r²SCAN ΔSCF on r²SCAN+rVV10 geometries predicts that a surface Ti atom (bonded to 5 O, and to N of the adsorbate; 0.7 Å below the adsorbate-free surface's top heavy atom) beside intact adsorbed benzotriazole on pristine anatase TiO$_{2}$(101) (θ = 0.86 nm⁻²) (remark: its lab check passed, but had no case like this; less sure, as electrons probably drifted into a level that the hole pulls down; less sure for a transition metal in a compound) has a core-level Ti 2p3/2 binding-energy shift (relative to the substrate's own line) of -0.02 eV and a final-state (screening) part of the Ti 2p3/2 shift (relative to the substrate's own line) of 0.16 eV. ωB97M-V//ωB97X-D3(BJ) gives the Mn(CO)5⁺ + SiH3 + 2e⁻ channel in electron ionization of gas-phase Mn(SiH3)(CO)5 (remark: not checked against measurements; far from the other functionals; the double hybrid and the other functionals disagree) a thermochemical threshold energy at 0 K of 9.77 eV. r²SCAN ΔSCF on HSE06 geometries predicts that an O atom (bonded to 3 Al at 1.79 to 1.82 Å; 2.6 Å from the defect's centre; 5.3 Å into the amorphous Al2O3 from the other interface) at an O vacancy with added N (charge 0; spin moment 1 μB; 5.2 Å into the amorphous Al2O3 from the interface) in a stack of amorphous Al2O3 on amorphous InGa3Zn2O8 (remark: atoms' shifts narrowly missed their lab check; one small model of the interface; the mean of any spin-split line; includes a wider rearrangement of the stack) has a core-level O 1s binding-energy shift (relative to the mean line inside the amorphous Al2O3 without the defect) of -0.18 eV. PBE0-D3(BJ)/SMD//B3LYP-D4 with no outer waters predicts that the aqueous conversion of [Zr(C3H4O3)(H2O)6]²⁺ (square antiprismatic, singlet, ligand bound by 1 alcohol O and 1 carboxyl O) to [Zr(C3H5O3)(OH)(H2O)5]²⁺ (dodecahedral, singlet, ligand bound by 1 alcohol OH and 1 carboxyl O, protonated at coordinated alcohol O) (balanced by liquid water; ligand, in any protonation state: L-lactate) (remark: not checked against measurements) has a standard Gibbs energy change at 25 °C of 9.6 kJ/mol. r²SCAN with HSE06 band edges gives a Pd-for-Al substitution in CuAu-ordered GaAlAs$_{2}$ (atomically ordered alloy) (remark: less sure for a partly filled d or f shell) a transition level above valence band (+1/0) of 0.25 eV, a transition level below conduction band (+1/0) of 1.60 eV, a transition level above valence band (0/-1) of 0.89 eV, a transition level below conduction band (0/-1) of 0.96 eV, a transition level above valence band (-1/-2) of 1.45 eV and a transition level below conduction band (-1/-2) of 0.40 eV. r2SCAN predicts that an In-for-Ga substitution paired with a Be interstitial defect in wurtzite gallium(III) nitride (lowest-energy structure taken separately for each charge) (remark: not checked against measurements) has a relaxation volume (charge +2, Fermi level at the valence band top) of 14.8 Å³, a relaxation volume (charge +2, Fermi level at the conduction band bottom) of 26.3 Å³, a slope of the formation energy with tensile biaxial strain in the (001) plane (charge +2, Fermi level at the valence band top) of -290 meV/%, a slope of the formation energy with tensile strain under uniaxial stress along [100] (charge +2, Fermi level at the valence band top, minimum over orientations) of -103 meV/% and a slope of the formation energy with tensile strain under uniaxial stress along [100] (charge +2, Fermi level at the valence band top, maximum over orientations) of -87 meV/%. optB86b-vdW on r²SCAN geometries predicts that magnesium impurity atoms dissolved in zirconium mononitride (space group Fm-3m, cubic) (rich limits from the elemental reference phases or the onset of spontaneous vacancy formation, neglecting secondary compound phases) (remark: the same calculation in r2SCAN missed its lab check) has an equilibrium activation energy of diffusion by Zr vacancies, from its most stable site (Zr-rich) of 6.95 eV and an equilibrium activation energy of diffusion by Zr vacancies, from its most stable site (N-rich) of 4.13 eV. LAK on r²SCAN geometries predicts that a Zn atom (bonded to 4 O; 3.61 Å from the defect) at interstitial H (charge -1; as a hydroxyl; nearest metals Zn at 2.4 Å, Ga at 2.6 Å, Zn at 2.6 Å, Ga at 2.7 Å and Zn at 2.8 Å) in amorphous In-Ga-Zn oxide (In:Ga:Zn = 1:1:4) (remark: such values missed their lab check; a learned potential made the glass; the structure isn't a minimum in HSE06; it may ionize in a larger cell; metals trap two of the electrons, and in HSE06 such forms are almost never as stable as charge +1; includes a lasting rearrangement of the glass) has a quadrupole coupling C_Q of ⁶⁷Zn of 40.4 MHz. HSE06 predicts that a Ge dangling bond (backed by two Ge and one O) near the interface of HfO2 on Ge(001) (0.4 Å into the Ge from interface 2, the lower (001) face of Ge against HfO2, total charge 0, reaction: Ge-H → bare Ge + H in a nearby bond) (remark: one path at one site in one model; more than one step, with one saddle converged; not checked against measurements) has a forward barrier of 1.62 eV and a reverse barrier of 0.41 eV. HSE06 predicts that a Hf-for-In substitution paired with the O self-interstitial in bixbyite indium sesquioxide (charge 0, spin 1/2, on the In site with 6 O at a mean 2.19 Å, about C1 symmetry, nucleus: O with 1 Hf at 2.07 Å, 1 O at 2.09 Å and 2 In at 2.09 to 2.19 Å, 2.09 Å from the atom with the most spin) (remark: this charge is never the stable one) has an isotropic ¹⁷O hyperfine coupling a of -78.1 MHz, an axial ¹⁷O hyperfine coupling b (A∥ = a + 2b) of -64.6 MHz, a quadrupole coupling eQVzz/h of ¹⁷O of -3.83 MHz, a field-gradient asymmetry η of 0.19, a net spin on the atom (in its Voronoi cell) of 0.389 electrons and a net s spin on the atom (in its PAW sphere) of 0.012 electrons. r²SCAN+rVV10 predicts that the band of the bend of OH bonded to two Hf (the 3rd highest in wavenumber of 3 such; 2 modes per cell) at the reacting site after the step N-H* + HfCl4 → N-HfCl3* + HCl on monoclinic HfO$_{2}$(001) surface after amination, with 3.8 bridging NH$_{2}$ per nm² and 3.8 bridging OH per nm² (computational cell 1.1 nm² in area) (remark: not checked against measurements; the product may have lower forms) has an infrared intensity (per cell, field normal to the surface) of 29 km/mol. r²SCAN+rVV10 gives a 3-atom Co cluster on Si(111), with one CH3 on each top Si atom (lowest form found, unreacted with the surface) (remark: this method missed its lab check; may include a change of the surface itself; an atom lies within the surface; the lowest form lies wholly beneath the top layer; the flat form isn't level; the reference is hcp Co, though this method puts fcc lower) an energy per atom relative to the bulk metal of 1.25 eV. r2SCAN gives polar orthorhombic Hf$_{0.5}$Zr$_{0.5}$O$_{2}$ (space group 29) with cation-site Lu at 6.25% and compensating O vacancies on 1.56% of the O sublattice ((111) film, 0% biaxial strain, Hf$_{15}$Zr$_{15}$Lu$_{2}$O$_{63}$ SQS cell, homogeneous polarization switching via the tetragonal phase) (remark: not checked against measurements) an energy of the reversed state relative to the start, with the dopants left in place of 10.8 meV per formula unit and a spontaneous polarization (half the charge switched along c) of 47.8 μC/cm². RPBE//rev-vdW-DF2 predicts that Co(acac)3(ad) → Co(acac)2(ad) + acac(ad) at the cobalt (0001) surface (acac: acetylacetonate) (remark: close to its periodic image, so may depend on the cell's size; it probably has a faster way to split; no saddle, and the path may rise further) has an energy of the proposed path's top relative to the gas-phase reactant of 2.11 eV. r²SCAN+rVV10//rev-vdW-DF2 gives the reaction Ni(cyclo[CCHCHCHCH])(CH2CHCH2)* → Ni(CH2CHCH2)* + cyclo[CCHCHCHCH]* on Ni/Si-terminated NiSi(010) (axes b < a < c) (remark: the same calculation in rev-vdW-DF2 missed its lab check; an adsorbate's ring lies on the surface, and has nearly left its metal) an activation barrier from the adsorbed reactant of 0.38 eV. rev-vdW-DF2 gives HCOOH on Ru(10-15) with 2.2 TMM nm⁻² preadsorbed (1.35 nm² cell, tmm: trimethylenemethane) (remark: the layer rearranges into a lower form than its reference; an adsorbed state may be short-lived; the search may have missed a lower arrangement of the layer) a net Bader charge on the adsorbate of -0.54 e, a work function change on adsorption of 0.09 eV and a highest harmonic wavenumber of the adsorbate of 3441 cm-1. RPBE//rev-vdW-DF2 gives the CF$_{3}$C(O)CCOH/Rh(100) adsorption system (remark: the same calculation in rev-vdW-DF2 missed its lab check on binding energies) a harmonic free energy of adsorption at 10 Pa (200 °C) of -1.27 eV, a harmonic free energy of adsorption at 10 Pa (300 °C) of -0.95 eV and a harmonic free energy of adsorption at 10 Pa (400 °C) of -0.63 eV. HSE06 gives a N-for-O substitution paired with a La-site vacancy in rhombohedral lanthanum aluminum oxide (space group R-3c, rhombohedral) (lowest-energy structure taken separately for each charge) (remark: rough, as the host's stress is far from linear; the supercell may bias an open shell's anisotropy; its two charges lie on unlike sites or axes; not checked against measurements) a transition level above the valence band top at a hydrostatic volume change of -1.5% (+2/+1) of 1.335 eV, a transition level above the valence band top at a hydrostatic volume change of +1.5% (+2/+1) of 1.474 eV, a transition level above the valence band top at +2% biaxial strain in the (001) plane (+2/+1) of 1.536 eV and a transition level above the valence band top at -1% strain under uniaxial stress along [100] in the most favourable orientation (+2/+1) of 1.309 eV. HSE06 predicts that a Ca-for-Al substitution paired with a Hf-for-Al substitution in α-aluminium oxide (space group R-3c, rhombohedral) (lowest-energy structure taken separately for each charge) (remark: not checked against measurements) has a relaxation volume (charge 0) of 22.2 Å³, a slope of the formation energy with tensile biaxial strain in the (001) plane (charge 0) of -671 meV/% and a slope of the formation energy with tensile strain under uniaxial stress along [100] (charge 0) of -235 meV/%. LAK on r²SCAN geometries predicts that an H atom (neighbours Ga at 1.52 Å (which has 3 O), Zn at 1.94 Å (4 O); nearest O at 2.05 and 2.73 Å) at an O vacancy with one H 3.1 Å away (charge -1; as H on metal; the missing O was bonded to 1 In, 2 Ga and 1 Zn; the metals nearest to the vacant site are Zn at 1.6 Å, In at 2.0 Å, Ga at 2.3 Å, In at 3.2 Å and Ga at 3.4 Å) in reduced-density amorphous InGaZnO$_{4}$ (ρ = 5.24 g cm⁻³) (remark: such values missed their lab check, which had only other elements; a learned potential made the glass; it may ionize in a larger cell; metals trap two of the electrons, and in HSE06 such forms are almost never as stable as charge +1) has a quadrupole coupling C_Q of ²H of 0.089 MHz and a field-gradient asymmetry η of 0.19. ωB97X-D3(BJ) predicts that the gas-phase insertion reaction of SiF$_{2}$ with HfI$_{4}$ giving Hf(SiF$_{2}$I)I$_{3}$ (remark: the bond is only partly broken in the product) has a Hirshfeld charge on the Hf in the product of 0.32 e and a Hirshfeld charge on the Si in the product of 0.33 e. HSE06 predicts that a Mn-for-Si substitution in zinc-blende SiGe (quasi-T$_{d}$ defect in the ordered alloy, charge q = -2, spin state S = 5/2) has a net spin on all the Ge atoms of 0.15 electrons, a net spin on all the Mn atoms of 4.65 electrons and a net spin on all the Si atoms of 0.20 electrons. CCSD(T)//ωB97X-D3(BJ) gives the gas-phase dissociative ionization e⁻ + Mg(NHMe)(NEtMe) → Mg(NHMe) + NEtMe⁺ (rearranged) + 2 e⁻ (remark: not checked against measurements) a thermochemical threshold energy at 0 K of 8.27 eV. r²SCAN + one-dimensional multiphonon theory with HSE06 coupling predicts that Tc on Ge's site in rutile GeO2 (space group P42/mnm) (net spin 2 μB at charge +1 and 3 μB at charge 0) (remark: depends on where the coupling is taken; such values missed their lab check badly, and real capture can be far faster) has a direct multiphonon capture cross-section at 300 K (hole capture at charge 0) of 7.4e-19 cm².